* BaCaMg4Au6 (I4/mmm): DFT (LDA) (remark: doubtful: it includes the strain energy of another functional's geometry) mixing energy relative to CaMg2Au3 and BaMg2Au3 in the P4/mmm structure 29.57 meV/atom